| Compound | System | Functional | Remark | Arrhenius activation energy for reaction from the adsorbed state (250 °C) [eV] | log10(A / s⁻¹) for the reaction from the adsorbed state at 250 °C | log10 of the rate constant from the adsorbed state in s⁻¹ at 250 °C |
|---|---|---|---|---|---|---|
| methylated amorphous SiO2 with 2.8 Si-CH3/nm² and 1.4 OH/nm² (model of SiOCH) | reaction O-H* + Ru(acac)3 → O-Ru(acac)2* + Hacac (Ru(acac)3 = tris(acetylacetonato)ruthenium) at a full inhibitor layer of (dimethylamino)trimethylsilane (bound by SiMe3(NMe2) + H* → SiC3H9* + C2H7N; 0.7 per nm²), 1.45 nm² cell, gas at 10 Pa | transition-state theory on r²SCAN+rVV10 | not checked against measurements; an unconfirmed saddle; crowded by its periodic images; one patch of a glass that a learned potential made; the slab may have a lower form; with estimated vibrations | 1.70 | 10.3 | -6.1 |